Calculated properties

According to RPBE, the (11-21) surface plane of WC-type RuB (remark: on (11−21), next to B and Ru) has a DFT-RPBE N2 dissociation barrier relative to the adsorbed molecule of 2.15 eV, an E_a(N2(g) dissociative adsorption, RPBE) of 1.54 eV, a RPBE energy of N2 fragments coadsorbed on neighboring sites of 1.08 eV and an E_TS for N2 dissociation in RPBE of 1.537 eV. At the GW (G0W0@r2SCAN) level, Sr2CaPd3O6 in Fmmm shows a computed VBM–CBM gap of 2.9 eV. According to r2SCAN, Nb2FeB2 in P4/mbm has a bulk modulus K of 247 GPa. According to r2SCAN+rVV10, Sc6Bi5Te in C2/m has a magnetic moment of 0.0 Bohr magnetons per atom. At the r2SCAN level, WAl5 in P6322 shows an E_f of -0.2 eV/atom. According to HSE06, AgAlSiTe4 in I-4 has a computed E_g^dir of 2.43 eV. At the r2SCAN+rVV10 level, the (331) surface plane of GdRhTe in F-43m (remark: may be polar) shows a surface formation energy of 1.3 J/m^2. According to HSE06, RbBS2 in R-3c has a computed VBM–CBM gap of 3.8 eV. According to HSE06, ilmenite-type MgSnO3 has a N_v*K* (electrons, HSE06) of 1, a HSE06 conduction-band effective mass in the light-mass direction of 0.32 mₑ, a maximum eigenvalue of the electron effective mass tensor at the HSE06 level of 0.34 mₑ, an assured Fermi surface complexity factor for electrons from HSE06 of 1, an assured HSE06 electron DOS effective mass of 0.32 mₑ and a minimum vertical separation between the two lowest conduction bands near the CBM (HSE06, up to 5 eV) of 3.34 eV. According to r2SCANh, Mg16MnSn15O48 in R3 has an E_f of -2.3 eV/atom. At the r2SCAN+U level, the (101) surface of SrMg24Zn3Ni4O32 in I4/mmm shows a surface formation energy of 1.4 J/m^2. According to r2SCAN, PaMnGe in C2/m has a magnetic moment of 0.0 Bohr magnetons per atom.